{"formula": "Ag3AuS6", "sg": "P1", "xc": "PBEsol", "bulk modulus B0 [GPa]": 42}
{"formula": "Zn3As2", "sg": "P-3m1, no. 164", "xc": "MACE-MPA-0 (machine-learned potential)", "bulk modulus B0 [GPa]": 66}
{"formula": "Ta5CoSi2", "sg": "P-4m2", "case": "on the lattice of V5CoSi2", "xc": "PET-OMat-S (machine-learned potential)", "bulk modulus B0 [GPa]": 516}
{"formula": "AsNO", "sg": "I212121, no. 24", "xc": "PBEsol", "bulk modulus B0 [GPa]": 40}
{"formula": "C15 HfCo2", "sg": "Fd-3m, no. 227", "xc": "r²SCAN", "bulk modulus B0 [GPa]": 184, "experiment": "bulk modulus 167 GPa"}
{"formula": "Sn7Ge2Si5", "sg": "R3m, no. 160", "xc": "PET-OMAD-S (machine-learned potential)", "bulk modulus B0 [GPa]": 54}
{"formula": "HfZr3Sn2As2", "sg": "P3m1, no. 156", "xc": "SevenNet-0 (machine-learned potential)", "bulk modulus B0 [GPa]": 104}
{"formula": "VRuFeIn", "sg": "F-43m", "case": "on the lattice of TaRuFeIn", "xc": "PBEsol", "bulk modulus B0 [GPa]": 155}
{"formula": "Cu4SnSb", "sg": "P4mm, no. 99", "xc": "HSE06", "bulk modulus B0 [GPa]": 91}
{"formula": "Ta2Ir3Co3", "sg": "Pm, no. 6", "xc": "PET-OMat-S (machine-learned potential)", "bulk modulus B0 [GPa]": 270}
{"formula": "MnCo8", "sg": "I4/mmm, no. 139", "xc": "SevenNet-l3i5 (machine-learned potential)", "bulk modulus B0 [GPa]": 78}
{"formula": "IrCo2AgAl4", "sg": "R-3m, no. 166", "xc": "MACE-MPA-0 (machine-learned potential)", "bulk modulus B0 [GPa]": 163}